First-principles data

Within GGA-PBEsol, cubic Fe4N (space group Pm-3m) (remark: without LO-TO splitting) is found to have a top optical phonon of 597 cm-1.

trigonal Cu2SbBr (space group P3m1) (P = 1 GPa) was studied in PBE+D3(BJ), where its calculated band gap equals 0.00 eV.

Pt4Ni4Ge3Si5 (space group Pm) was studied in GGA-PBEsol, where its density of states within about 0.4 eV of the Fermi level equals 0.286 states/eV per atom.

Within GGA-PBEsol, hexagonal HfMoN2 (space group P-6m2) (biaxial ε∥ = +0.8%, (10-10) plane) is found to have a density of states within about 0.2 eV of the Fermi level of 0.277 states/eV per atom, a mean Fermi velocity of 2.417 10⁵ m/s, an energy relative to the unstrained cell of 2.617 meV/atom and a mean in-plane stress, positive in tension of 5.077 GPa.

rhombohedral HfTaCSi (space group R3m) was studied in r²SCAN, where its energy of formation equals -0.58 eV/atom.

trigonal TiPd3Al2 (space group P-3m1) was studied in r²SCAN, where its density of states within about 0.2 eV of the Fermi level equals 0.339 states/eV per atom.

Within GGA-PBEsol, tetragonal Mg2SnSiN4 (space group I-4) is found to have an elastic Debye temperature of 610.2 K.

Within GGA-PBE, tetragonal Zr3TiO8 (space group I-42m) (remark: without LO-TO splitting) is found to have a top optical phonon of 719 cm-1.

Within GGA-PBEsol, C14 TaMn2 (biaxial ε∥ = -2%, (10-10) plane) is found to have a lattice constant c of 7.638 Å, a density of 12.94 g/cm³, a mean distance to the nearest neighbour of 2.437 Å, a shortest distance from Ta to its first shell of neighbours of 2.716 Å, a longest distance from Ta to its first shell of neighbours of 2.943 Å and a strain normal to the (10-10) plane of 2.233 %. In the lab, unstrained TaMn2 (C14, P63/mmc) shows a = 4.864, c = 7.943 Å.

Within HSE06@PBE, PbSe (space group F-43m) is found to have a calculated smallest direct gap of 1.562 eV. As measured, PbSe (rocksalt, Fm-3m) has a smallest direct gap of 0.29 eV (300 K, direct).

tetragonal ZnCdCuO3 (space group P4mm) was studied in rev-vdW-DF2, where its density of states within about 0.4 eV of the Fermi level equals 0.321 states/eV per atom, its spin polarisation near the Fermi level equals -3.28 % and its largest spin moment on one atom equals 0.172 μB.

Within GGA-PBE, HfZrO4 (space group P21/c) (remark: doubtful: it includes the strain energy of another functional's geometry) is found to have an energy of formation of -3.49 eV/atom.

cubic HfFe2 (space group Fd-3m) was studied in GGA-PBEsol, where its density of states within about 0.2 eV of the Fermi level equals 0.770 states/eV per atom, its spin polarisation near the Fermi level equals -1.60 % and its largest spin moment on one atom equals 1.769 μB.

Within r²SCAN, Mg2TiSiO6 (space group R3) (-1.6% biaxial strain in the (10-10) plane) is found to have an energy relative to the unstrained cell of 6.043 meV/atom and a mean in-plane stress, positive in tension of -6.119 GPa.

hexagonal MoVS2Se2 (space group P-6m2) (biaxial ε∥ = +2.4%, (0001) plane) was studied in PBE+D3(BJ), where its net moment equals 0.15 μB/atom.

rhombohedral GeCr2SiSe6 (space group R3) was studied in rVV10, where its calculated band gap equals 0.70 eV.